## Ba$_4$SbTe$_2$ (I4$_1$/amd, No. 141)
r²SCAN+rVV10 results
modulus of the antimony nuclear quadrupole coupling e²Qq/h: 45.4 MHz
max. NQR freq. (Sb): 13.6 MHz
V$_{zz}$ at the Te nucleus: -3.81 ×10²¹ V/m²
asymmetry parameter of the electric field gradient at Te: 0.29

## BaAu5Ge2 (Immm)
r²SCAN results
modulus of the germanium nuclear quadrupole coupling e²Qq/h: 46.4 MHz
max. NQR freq. (Ge): 7.40 MHz

## Al$_2$ZnPd$_2$Sc (P$\bar{3}$m1, No. 164)
r²SCAN results
modulus of the palladium nuclear quadrupole coupling e²Qq/h: 96.1 MHz
max. NQR freq. (Pd): 28.8 MHz
V$_{zz}$ at the Zn nucleus: -2.68 ×10²¹ V/m²
asymmetry parameter of the electric field gradient at Zn: 0.00
modulus of the zinc nuclear quadrupole coupling e²Qq/h: 7.91 MHz
max. NQR freq. (Zn): 2.37 MHz

## BiAu$_2$Sb (R$\bar{3}$m, No. 166)
r²SCAN+rVV10 results
modulus of the antimony nuclear quadrupole coupling e²Qq/h: 14.6 MHz
max. NQR freq. (Sb): 4.37 MHz

## AgYCaSe$_2$S (Cmcm, No. 63)
r²SCAN results
modulus of the sulfur nuclear quadrupole coupling e²Qq/h: 6.29 MHz
max. NQR freq. (S): 3.26 MHz

## Au$_{15}$Pd$_2$Sr$_2$ (R$\bar{3}$m, No. 166)
r²SCAN results
modulus of the palladium nuclear quadrupole coupling e²Qq/h: 48.2 MHz
max. NQR freq. (Pd): 14.5 MHz

## Mn$_2$ScB$_4$ (Immm, No. 71)
r²SCAN results
modulus of the manganese nuclear quadrupole coupling e²Qq/h: 27.5 MHz
max. NQR freq. (Mn): 7.33 MHz

## PtRuSc$_2$ (P4/mmm, No. 123)
r²SCAN results
modulus of the ruthenium nuclear quadrupole coupling e²Qq/h: 43.5 MHz
max. NQR freq. (Ru): 13.0 MHz

## NiMg$_4$La (Pmma, No. 51)
r²SCAN results
modulus of the nickel nuclear quadrupole coupling e²Qq/h: 24.2 MHz
max. NQR freq. (Ni): 12.1 MHz

## CuLa$_3$O (Pnma, No. 62)
r²SCAN results
modulus of the oxygen nuclear quadrupole coupling e²Qq/h: 0.612 MHz
max. NQR freq. (O): 0.181 MHz

## Al$_2$Rh$_3$Mn (P$\bar{3}$m1, No. 164)
r²SCAN results
modulus of the aluminum nuclear quadrupole coupling e²Qq/h: 0.778 MHz
max. NQR freq. (Al): 0.234 MHz

## RhNiBi$_2$O$_6$ (P2$_1$/c, No. 14)
r²SCAN+U results
modulus of the nickel nuclear quadrupole coupling e²Qq/h: 6.05 MHz
max. NQR freq. (Ni): 3.39 MHz
V$_{zz}$ at the Rh nucleus: -2.42 ×10²¹ V/m²
asymmetry parameter of the electric field gradient at Rh: 0.75

## BeThN2 (Cmcm)
r²SCAN results
modulus of the thorium nuclear quadrupole coupling e²Qq/h: 632 MHz
max. NQR freq. (Th): 169 MHz

## Ir$_2$Rh$_3$Ba$_2$B$_4$ (Fmmm, No. 69)
r²SCAN results
modulus of the boron nuclear quadrupole coupling e²Qq/h: 0.747 MHz
max. NQR freq. (B): 0.386 MHz

## NaLiMgO2 (P3m1)
r²SCAN results
modulus of the lithium nuclear quadrupole coupling e²Qq/h: 0.458 MHz
max. NQR freq. (Li): 0.229 MHz
V$_{zz}$ at the Mg nucleus: -0.122 ×10²¹ V/m²
asymmetry parameter of the electric field gradient at Mg: 0.00
modulus of the magnesium nuclear quadrupole coupling e²Qq/h: 0.585 MHz
max. NQR freq. (Mg): 0.175 MHz

## NbTiTe$_4$ (P2/m, No. 10)
r²SCAN+rVV10 results
modulus of the niobium nuclear quadrupole coupling e²Qq/h: 55.7 MHz
max. NQR freq. (Nb): 9.25 MHz

## Ru$_2$MgB$_2$ (P4/mbm, No. 127)
r²SCAN results
modulus of the ruthenium nuclear quadrupole coupling e²Qq/h: 44.1 MHz
max. NQR freq. (Ru): 13.2 MHz
V$_{zz}$ at the B nucleus: 0.21 ×10²¹ V/m²
asymmetry parameter of the electric field gradient at B: 0.92
modulus of the boron nuclear quadrupole coupling e²Qq/h: 0.203 MHz
max. NQR freq. (B): 0.115 MHz

## GaPd$_3$Ba$_2$ (Cmcm, No. 63)
r²SCAN results
modulus of the gallium nuclear quadrupole coupling e²Qq/h: 29.9 MHz
max. NQR freq. (Ga): 15.2 MHz

## W$_2$GaCuO$_8$ (C2/c, No. 15)
r²SCAN results
modulus of the gallium nuclear quadrupole coupling e²Qq/h: 9.72 MHz
max. NQR freq. (Ga): 4.92 MHz
V$_{zz}$ at the W nucleus: 19.4 ×10²¹ V/m²
asymmetry parameter of the electric field gradient at W: 0.21

## GaCo$_5$Mg$_2$B$_2$ (P4/mbm, No. 127)
r²SCAN results
modulus of the gallium nuclear quadrupole coupling e²Qq/h: 15.4 MHz
max. NQR freq. (Ga): 7.70 MHz
V$_{zz}$ at the B nucleus: 0.26 ×10²¹ V/m²
asymmetry parameter of the electric field gradient at B: 0.08
modulus of the boron nuclear quadrupole coupling e²Qq/h: 0.253 MHz
max. NQR freq. (B): 0.127 MHz

## Zn$_3$IrNi$_2$La$_3$ (P$\bar{6}$2m, No. 189)
r²SCAN results
modulus of the nickel nuclear quadrupole coupling e²Qq/h: 21.3 MHz
max. NQR freq. (Ni): 10.7 MHz
V$_{zz}$ at the Zn nucleus: 3.42 ×10²¹ V/m²
asymmetry parameter of the electric field gradient at Zn: 0.17
modulus of the zinc nuclear quadrupole coupling e²Qq/h: 10.1 MHz
max. NQR freq. (Zn): 3.01 MHz

## Rh$_5$Sr$_2$As$_4$ (Fmmm, No. 69)
r²SCAN results
modulus of the arsenic nuclear quadrupole coupling e²Qq/h: 77.3 MHz
max. NQR freq. (As): 39.7 MHz

## ZnMg$_2$N$_2$ (I4/mmm, No. 139)
r²SCAN results
modulus of the zinc nuclear quadrupole coupling e²Qq/h: 67.4 MHz
max. NQR freq. (Zn): 20.2 MHz
V$_{zz}$ at the N nucleus: 4.06 ×10²¹ V/m²
asymmetry parameter of the electric field gradient at N: 0.00
modulus of the nitrogen nuclear quadrupole coupling e²Qq/h: 2.01 MHz
max. NQR freq. (N): 1.50 MHz

## GaPtZr (P$\bar{6}$2c, No. 190)
r²SCAN results
modulus of the gallium nuclear quadrupole coupling e²Qq/h: 13.1 MHz
max. NQR freq. (Ga): 7.38 MHz

## MnLi$_2$F$_5$ (C2/c, No. 15)
r²SCAN+U results
modulus of the manganese nuclear quadrupole coupling e²Qq/h: 46.3 MHz
max. NQR freq. (Mn): 13.8 MHz

## LaV(PO4)2 (C2)
r²SCAN+U results
modulus of the vanadium nuclear quadrupole coupling e²Qq/h: 9.87 MHz
max. NQR freq. (V): 2.07 MHz
V$_{zz}$ at the P nucleus: -1.20 ×10²¹ V/m²
asymmetry parameter of the electric field gradient at P: 0.78

## MnMg$_{30}$CuO$_{32}$ (P4/mmm, No. 123)
r²SCAN+U results
modulus of the manganese nuclear quadrupole coupling e²Qq/h: 30.4 MHz
max. NQR freq. (Mn): 9.13 MHz

## Mg2NiRhP2 (Ibam)
r²SCAN results
modulus of the nickel nuclear quadrupole coupling e²Qq/h: 8.66 MHz
max. NQR freq. (Ni): 4.87 MHz
V$_{zz}$ at the Rh nucleus: -2.18 ×10²¹ V/m²
asymmetry parameter of the electric field gradient at Rh: 0.14
V$_{zz}$ at the P nucleus: -4.16 ×10²¹ V/m²
asymmetry parameter of the electric field gradient at P: 0.22

## C$_{12}$H$_{12}$CuN$_2$O$_7$S (P$\bar{1}$, No. 2)
r²SCAN+rVV10 results
modulus of the sulfur nuclear quadrupole coupling e²Qq/h: 2.49 MHz
max. NQR freq. (S): 1.37 MHz

## AlIn$_4$Zn$_3$Sr$_2$ (P$\bar{4}$m2, No. 115)
r²SCAN results
modulus of the aluminum nuclear quadrupole coupling e²Qq/h: 5.38 MHz
max. NQR freq. (Al): 1.61 MHz

## Sr$_2$As$_2$O$_7$ (C2/m, No. 12)
r²SCAN results
modulus of the arsenic nuclear quadrupole coupling e²Qq/h: 122 MHz
max. NQR freq. (As): 60.9 MHz

## HfH$_2$P$_2$O$_6$ (P$\bar{3}$, No. 147)
r²SCAN+rVV10 results
modulus of the hydrogen nuclear quadrupole coupling e²Qq/h: 0.120 MHz
max. NQR freq. (H): 0.090 MHz
V$_{zz}$ at the P nucleus: -3.34 ×10²¹ V/m²
asymmetry parameter of the electric field gradient at P: 0.00
V$_{zz}$ at the O nucleus: 8.85 ×10²¹ V/m²
asymmetry parameter of the electric field gradient at O: 0.07